DFT results

compound	symmetry	system	functional	result
Co3PtN	Pm-3m, no. 221	-2% equibiaxial strain in (001)	HSE	density of states within about 0.2 eV of the Fermi level 0.245 states/eV per atom; spin polarisation near the Fermi level -64.65 %; largest spin moment on one atom 2.264 μB; energy relative to the unstrained cell -12.02 meV/atom; mean in-plane stress, positive in tension -6.099 GPa
TiMoS3Se	P3m1, no. 156	+2.25% strain along [11-20], no Poisson relaxation	HSE06+D3(BJ)	density of states within about 0.2 eV of the Fermi level 0.180 states/eV per atom; energy relative to the unstrained cell 5.517 meV/atom; uniaxial stress, positive in tension 4.288 GPa
Mn2FeAl3	P4/mmm	-	optB86b-vdW	density of states within about 0.2 eV of the Fermi level 0.731 states/eV per atom; spin polarisation near the Fermi level -44.27 %; largest spin moment on one atom 2.004 μB
NbNiGe	I4/mmm, no. 139	-	optB86b-vdW	density of states within about 0.2 eV of the Fermi level 0.714 states/eV per atom; energy relative to the P4/nmm structure -0.18 meV/atom
NbCr3	Immm, no. 71	-	TM	density of states within about 0.2 eV of the Fermi level 0.612 states/eV per atom; mean Fermi velocity 5.021 10⁵ m/s
Hf2NbPt	Fm-3m	-	r2SCAN+D3(BJ)	density of states within about 0.2 eV of the Fermi level 1.056 states/eV per atom; mean Fermi velocity 2.927 10⁵ m/s
Nb3Au	P4/mmm	-	MS-PBEl	density of states within about 0.2 eV of the Fermi level 0.931 states/eV per atom; mean Fermi velocity 3.630 10⁵ m/s
2H-Au	-	-	DFT-LDA	density of states within about 0.2 eV of the Fermi level 0.293 states/eV per atom; mean Fermi velocity 12.99 10⁵ m/s
AgCu2AsSe4	I-42m, no. 121	-	r²SCAN	density of states within about 0.2 eV of the Fermi level 0.086 states/eV per atom
Sb3Se2	R-3m	-1.2% biaxial strain in the (0001) plane	HSE	density of states within about 0.2 eV of the Fermi level 0.541 states/eV per atom; energy relative to the unstrained cell 1.425 meV/atom; mean in-plane stress, positive in tension -0.840 GPa
Cu2In	Cmcm, no. 63	+1.5% biaxial strain in (001), no Poisson relaxation	MS-B86bl	density of states within about 0.2 eV of the Fermi level 0.280 states/eV per atom
MgCuO2	Cmme, no. 67	uniaxial [010] strain of +1.5%	rev-vdW-DF2	density of states within about 0.2 eV of the Fermi level 0.254 states/eV per atom